With r²SCAN+rVV10, we obtain for RbAl<sub>6</sub>O<sub>2</sub>N<sub>5</sub> in P-4m2 a ρ of 3.65 g/cm3, an energy relative to competing phases of 82 meV per atom and an E<sub>coh</sub> of 5.71 eV per atom.